RPBE predicts that the (100) surface of potassium platinum hydride K$_{2}$PtH$_{4}$ (I4/mmm) (14.2 Å thick) has a valence band maximum below the vacuum level of 4.81 eV.
PBE+D3(BJ) predicts that a 2D slab of GaAsP$_{2}$ (Cm) (1-layer-thick film) (remark: doubtful) has a valence band maximum below the vacuum level of 5.45 eV.